DFT results

1. aqueous cleavage of the Si-O bond of Si(OH)-O at a corner of the cage Si4O6, whose other corners bear H (a cluster model of SiO2) by OH⁻, 3 additional explicit water molecules, 1 M etchant, associative mechanism: B3LYP-D4/C-PCM (remark: this method missed its lab check) increase in Gibbs energy at 25 °C across the pair of points setting the barrier in ωB97M-V 69.4 kJ/mol